Q: What does DD-PBE0 on HSE06 geometries give for H_i–B_Si in sinoite (Si2N2O) (charge +1, spin 1/2, about C1 symmetry, nucleus: N with 1 B at 1.64 Å and 2 Si at 1.80 to 1.82 Å, with the most spin)?
A: The ¹⁴N isotropic hyperfine coupling constant is 32.2 MHz, the axial part b of the ¹⁴N hyperfine interaction (A∥ = a_iso + 2b) is 39.0 MHz, the ¹⁴N NQCC is 4.04 MHz and the integrated spin magnetization in the atom's Voronoi volume is 0.816 electrons.

Q: What does r2SCAN on r2SCAN+rVV10 geometries give for a surface Hf atom (bonded to 6 O, and to N of the adsorbate; 1.8 Å below the adsorbate-free surface's top heavy atom; one of 2 alike) beside the adsorbed product of the step O-Hf(NMe2)3* + H2O → O-Hf(NMe2)2(OH)* + HNMe2 (earlier: Hf(NMe2)4 binds at O-H and loses NMe2 as HNMe2) on hydroxylated (-111) face of monoclinic-phase HfO2 bearing 2.3 terminal and 2.3 bridging OH groups per square nanometer (surface coverage 0.76 nm⁻²) (remark: the product may have lower forms)?
A: The Bader atomic charge q(Hf) in the electronic ground state is 2.64 e, the Bader charge on Hf in the core-hole state, including the charge of the hole is 2.77 e and the initial-state ΔBE(Hf 4f7/2) range across like atoms (max − min) is 0.05 eV.